* CaMgZn in No. 62: DFT-PBE magnetic moment per atom 0.00 μB/atom
* LaNi3N in No. 221: DFT (r2SCAN) magnetic moment per atom 0.00 μB/atom
* KPt4Ga2 in No. 140: DFT (r2SCAN) magnetic moment per atom 0.00 μB/atom
* HfTaVB6 in No. 194: DFT (r2SCAN) magnetic moment per atom 0.00 μB/atom
* LiMo2BO8 in Pc: DFT (r2SCAN) magnetic moment per atom 0.00 μB/atom
* UAlSi in No. 191: DFT (r2SCAN) magnetic moment per atom 0.00 μB/atom
* HfH3 (hafnium trihydride) in No. 223: DFT (r2SCAN) magnetic moment per atom 0.00 μB/atom
* Li2O (dilithium oxide) in No. 186: DFT (r2SCAN) magnetic moment per atom 0.00 μB/atom
* Ti2MoCu2 in No. 139: DFT (r2SCAN) magnetic moment per atom 0.00 μB/atom
* Gd2MnFeC4 in No. 26: DFT (r2SCAN) (remark: the magnetic order is undecided) magnetic moment per atom 0.00 μB/atom
* Cs2Be2O3 in No. 199: hybrid DFT (HSE06) magnetic moment per atom 0.00 μB/atom
* RbCuF4 in No. 123: DFT (r2SCAN) magnetic moment per atom 0.00 μB/atom
* AgNi(HF2)F4 in No. 2: r²SCAN+U magnetic moment per atom 0.00 μB/atom
* Fe3Si2O6(OH)3 in P31m: DFT (r2SCAN) (remark: the magnetic order is undecided) magnetic moment per atom 0.76 μB/atom
* K2W3Mo3Se6 in No. 6: r²SCAN+rVV10 magnetic moment per atom 0.00 μB/atom
* Gd2OsO7 in No. 51: DFT (r2SCAN) magnetic moment per atom 0.00 μB/atom
* Be2AlCrO5 in Cc: DFT-PBE magnetic moment per atom 0.33 μB/atom
* PdAuPb in No. 62: DFT (r2SCAN) magnetic moment per atom 0.00 μB/atom
* IrCu3H6 in R-3c: DFT (r2SCAN) magnetic moment per atom 0.00 μB/atom
* La2PdSi3 in P6/mmm: DFT (r2SCAN) magnetic moment per atom 0.00 μB/atom
* Li3AgNb2O4 in No. 166: DFT (r2SCAN) magnetic moment per atom 0.00 μB/atom
* Cs4I3Br in No. 25: hybrid DFT (HSE06) magnetic moment per atom 0.00 μB/atom
* Re3Te2Cl5 in No. 82: r²SCAN+rVV10 magnetic moment per atom 0.00 μB/atom
* SrCdO2 in No. 59: hybrid DFT (HSE06) magnetic moment per atom 0.00 μB/atom